Calculated properties

Task: estimate the r2SCAN+rVV10 result for a (0001)-oriented surface of MgZrO$_3$ (magnesium zirconate) in R-3 (remark: about 1.3 eV more on a face of like energy).
Answer: ionization potential (semilocal DFT) 6.01 eV and EA (semi-local DFT) 0.94 eV